Calculated properties

* the reaction SiH2I2* → SiH2I* + I* on Si-terminated tetragonal MoSi2(112) precovered with 4.0 PF3 per nm², 1.24 nm² cell: r2SCAN+rVV10//rev-vdW-DF2 (remark: the same calculation in rev-vdW-DF2 missed its lab check on clean surfaces' barriers; the layer has a lower arrangement that the search missed; the surface itself rearranges; counts from the reactant's rearranged layer; the top may be too high, as its layer is in a higher form than the reactant's; the search may have missed a lower arrangement of the layer; any barrier to entering the layer is left out; only an estimate, as no saddle converged) energy of the transition state relative to the gas-phase reactant -0.38 eV